First-principles data

hexagonal Ga5O7(OH) (P6_3mc), holes by HSE06+SOC → Seebeck coefficient at 600 K and a carrier concentration of 1e+18 cm⁻³ 814 uV/K, Seebeck coefficient at 600 K and a carrier concentration of 1e+19 cm⁻³ 616 uV/K, Seebeck coefficient at 600 K and a carrier concentration of 1e+20 cm⁻³ 418 uV/K, Seebeck coefficient at 600 K and a carrier concentration of 1e+21 cm⁻³ 224 uV/K
beta-SnS, holes by HSE06+SOC → Seebeck coefficient at 600 K and a carrier concentration of 1e+18 cm⁻³ 442 uV/K, Seebeck coefficient at 600 K and a carrier concentration of 1e+19 cm⁻³ 259 uV/K, Seebeck coefficient at 600 K and a carrier concentration of 1e+20 cm⁻³ 121 uV/K
monoclinic Bi2Te2Se (P2_1/m), free carriers (electrons) by r2SCAN+SOC (remark: The undoped crystal's own electrons and holes change the coefficient by 10 μV/K or more up to 10¹⁹ per cm³ at 300 K, up to 10²⁰ at 600 K and up to 10²⁰ at 900 K, and the second set's often at heavier doping and lower temperature too. Those values hang on the gap, and on giving electrons and holes the same relaxation time. r2SCAN usually makes a gap too narrow. HSE06 gives these bands a gap of 0.17 eV) → Seebeck coefficient at 600 K and a carrier concentration of 1e+18 cm⁻³ -137 uV/K, Seebeck coefficient at 600 K and a carrier concentration of 1e+19 cm⁻³ -154 uV/K, Seebeck coefficient at 600 K and a carrier concentration of 1e+20 cm⁻³ -185 uV/K, Seebeck coefficient at 600 K and a carrier concentration of 1e+21 cm⁻³ -52 uV/K
orthorhombic Cu2HgSnSe2S2 (Fmm2), holes by HSE06+SOC → Seebeck coefficient at 600 K and a carrier concentration of 1e+18 cm⁻³ 589 uV/K, Seebeck coefficient at 600 K and a carrier concentration of 1e+19 cm⁻³ 445 uV/K, Seebeck coefficient at 600 K and a carrier concentration of 1e+20 cm⁻³ 258 uV/K, Seebeck coefficient at 600 K and a carrier concentration of 1e+21 cm⁻³ 108 uV/K
Na2MgAlF7 (Imma), holes by HSE06+SOC (remark: The holes are so heavy that they may hop rather than move in bands, which the calculation assumes) → Seebeck coefficient at 600 K and a carrier concentration of 1e+18 cm⁻³ 850 uV/K, Seebeck coefficient at 600 K and a carrier concentration of 1e+19 cm⁻³ 652 uV/K, Seebeck coefficient at 600 K and a carrier concentration of 1e+20 cm⁻³ 454 uV/K, Seebeck coefficient at 600 K and a carrier concentration of 1e+21 cm⁻³ 256 uV/K
AgScS2 (P-3m1), electrons by r2SCAN+SOC (remark: The undoped crystal's own electrons and holes change the coefficient by 10 μV/K or more up to 10¹⁸ per cm³ at 900 K, and the second set's often at heavier doping and lower temperature too. Those values hang on the gap, and on giving electrons and holes the same relaxation time. r2SCAN usually makes a gap too narrow. HSE06 gives these bands a gap of 1.91 eV) → Seebeck coefficient at 600 K and a carrier concentration of 1e+18 cm⁻³ -633 uV/K, Seebeck coefficient at 600 K and a carrier concentration of 1e+19 cm⁻³ -436 uV/K, Seebeck coefficient at 600 K and a carrier concentration of 1e+20 cm⁻³ -245 uV/K, Seebeck coefficient at 600 K and a carrier concentration of 1e+21 cm⁻³ -101 uV/K
orthorhombic Ca5Ga2As6 (Pbam), free carriers (electrons) by HSE06+SOC → Seebeck coefficient at 600 K and a carrier concentration of 1e+18 cm⁻³ -523 uV/K, Seebeck coefficient at 600 K and a carrier concentration of 1e+19 cm⁻³ -336 uV/K, Seebeck coefficient at 600 K and a carrier concentration of 1e+20 cm⁻³ -153 uV/K, Seebeck coefficient at 600 K and a carrier concentration of 1e+21 cm⁻³ -25 uV/K
monoclinic ScTaO4 (P2_1/c), free carriers (electrons) by r2SCAN+SOC → Seebeck coefficient at 600 K and a carrier concentration of 1e+18 cm⁻³ -616 uV/K, Seebeck coefficient at 600 K and a carrier concentration of 1e+19 cm⁻³ -418 uV/K, Seebeck coefficient at 600 K and a carrier concentration of 1e+20 cm⁻³ -228 uV/K, Seebeck coefficient at 600 K and a carrier concentration of 1e+21 cm⁻³ -65 uV/K
monoclinic SrSn2F6 (C2/c), free carriers (electrons) by r2SCAN+SOC → Seebeck coefficient at 600 K and a carrier concentration of 1e+18 cm⁻³ -701 uV/K, Seebeck coefficient at 600 K and a carrier concentration of 1e+19 cm⁻³ -503 uV/K, Seebeck coefficient at 600 K and a carrier concentration of 1e+20 cm⁻³ -306 uV/K, Seebeck coefficient at 600 K and a carrier concentration of 1e+21 cm⁻³ -121 uV/K
monoclinic Bi2O2(SO4) (C2/c), holes by HSE06+SOC → Seebeck coefficient at 600 K and a carrier concentration of 1e+18 cm⁻³ 693 uV/K, Seebeck coefficient at 600 K and a carrier concentration of 1e+19 cm⁻³ 494 uV/K, Seebeck coefficient at 600 K and a carrier concentration of 1e+20 cm⁻³ 298 uV/K, Seebeck coefficient at 600 K and a carrier concentration of 1e+21 cm⁻³ 115 uV/K
monoclinic GaTaO4 (C2/m), free carriers (electrons) by r2SCAN+SOC → Seebeck coefficient at 600 K and a carrier concentration of 1e+18 cm⁻³ -675 uV/K, Seebeck coefficient at 600 K and a carrier concentration of 1e+19 cm⁻³ -477 uV/K, Seebeck coefficient at 600 K and a carrier concentration of 1e+20 cm⁻³ -282 uV/K, Seebeck coefficient at 600 K and a carrier concentration of 1e+21 cm⁻³ -112 uV/K
monoclinic BiSb3Te3S3 (Cm), holes by HSE06+SOC → Seebeck coefficient at 600 K and a carrier concentration of 1e+18 cm⁻³ 252 uV/K, Seebeck coefficient at 600 K and a carrier concentration of 1e+19 cm⁻³ 202 uV/K, Seebeck coefficient at 600 K and a carrier concentration of 1e+20 cm⁻³ 118 uV/K
triclinic N2O4 (P-1), holes by r2SCAN+SOC → Seebeck coefficient at 600 K and a carrier concentration of 1e+18 cm⁻³ 768 uV/K, Seebeck coefficient at 600 K and a carrier concentration of 1e+19 cm⁻³ 569 uV/K, Seebeck coefficient at 600 K and a carrier concentration of 1e+20 cm⁻³ 371 uV/K, Seebeck coefficient at 600 K and a carrier concentration of 1e+21 cm⁻³ 177 uV/K
trigonal BaTaVO6 (P3), free carriers (electrons) by HSE06+SOC (remark: The electrons are so heavy that they may hop rather than move in bands, which the calculation assumes) → Seebeck coefficient at 600 K and a carrier concentration of 1e+18 cm⁻³ -850 uV/K, Seebeck coefficient at 600 K and a carrier concentration of 1e+19 cm⁻³ -652 uV/K, Seebeck coefficient at 600 K and a carrier concentration of 1e+20 cm⁻³ -453 uV/K, Seebeck coefficient at 600 K and a carrier concentration of 1e+21 cm⁻³ -256 uV/K
tetragonal AgInGeSe4 (I-4), free carriers (electrons) by HSE06+SOC → Seebeck coefficient at 600 K and a carrier concentration of 1e+18 cm⁻³ -381 uV/K, Seebeck coefficient at 600 K and a carrier concentration of 1e+19 cm⁻³ -194 uV/K, Seebeck coefficient at 600 K and a carrier concentration of 1e+20 cm⁻³ -66 uV/K
Ba2SrUO6 (P21/c), electrons by HSE06+SOC (remark: The electrons are so heavy that they may hop rather than move in bands, which the calculation assumes) → Seebeck coefficient at 600 K and a carrier concentration of 1e+18 cm⁻³ -802 uV/K, Seebeck coefficient at 600 K and a carrier concentration of 1e+19 cm⁻³ -604 uV/K, Seebeck coefficient at 600 K and a carrier concentration of 1e+20 cm⁻³ -405 uV/K, Seebeck coefficient at 600 K and a carrier concentration of 1e+21 cm⁻³ -200 uV/K